Computed values

Within r2SCAN meta-GGA, a Si dangling bond (backed by three Si, a centre of the Pb family) with added NH2 near the interface of interface model 3 of SiO<sub>2</sub> on Si(001) (z = 0.9 Å into Si, with z = 0 at interface 1) (remark: one site in one model; the site was built around H, so may be tight; a lower structure may be missing; not checked against measurements) is found to have a passivation reaction energy (negative if exothermic) exchanging atoms with N2 molecules and H2 molecules (Fermi level at mid-gap of Si) of -2.23 eV and a passivation reaction energy (negative if exothermic) from NH3, releasing 1/2 H2 (Fermi level at mid-gap of Si) of -1.24 eV.
Within r2SCAN meta-GGA, an O vacancy with added NH near the interface of amorphous SiO2 on amorphous InGaZnO4 (1.2 Å into the amorphous InGaZnO4 from interface 2) (remark: one site in one model; includes a wider rearrangement of the stack; a lower structure may be missing; not checked against measurements) is found to have a passivation reaction energy (negative if exothermic) exchanging atoms with N2 molecules and H2 molecules (Fermi level at mid-gap of amorphous InGaZnO4) of -0.29 eV and a passivation reaction energy (negative if exothermic) from NH3, releasing H2 (Fermi level at mid-gap of amorphous InGaZnO4) of 0.70 eV.